YSc2In3Te6 in C2/m, No. 12 by DFT-HSE06 (remark: doubtful: so small a gap may close between the k-points) → calculated band gap 0.0 eV
YPtPdIn, slab model of the (110) surface, thickness ~12 Å, Al replacing the outermost In atoms by HISS → calculated band gap 0.0 eV
LaIrRhSb2 in P4/nmm, No. 129, (100) facet, slab thickness = 4.6 Å by DFT-HSE06 → calculated band gap 0.0 eV
Ta2Nb7 in C2/m, No. 12, (010) facet, slab thickness = 4.6 Å by DFT-HSE06 → calculated band gap 0.0 eV
Ni3Ag3Sn2 in R-3m, No. 166, (11-20) facet, slab thickness = 4.3 Å by DFT-HSE06 → calculated band gap 0.0 eV
zinc-blende FeN by DFT (LDA) → calculated band gap 0.0 eV
Zr2AuC in Cmcm, (100) surface, 4.9 Å film by DFT-HSE06 → calculated band gap 0.0 eV
W2RuNi, slab model of the (100) surface, film thickness ca. 8 Å, Miller indices {110} in the underlying tetragonal lattice, Rh substitution at the outermost Ni positions by DFT-HSE06 → calculated band gap 0.0 eV
MoAl4 in I4/m, No. 87, (110) facet, slab thickness = 9.3 Å by DFT-r2SCAN → calculated band gap 0.0 eV
RbAgC2 in P4/mmm, (110) surface, 15.8 Å film by DFT-HSE06 → calculated band gap 3.6 eV
Mg3RhCu2In3 in P-62m, No. 189, (10-10) facet, slab thickness = 13.1 Å by DFT-r2SCAN → calculated band gap 0.0 eV
NiGeP3 in Cc, (010) surface, 10.6 Å film by DFT-HSE06 → calculated band gap 0.0 eV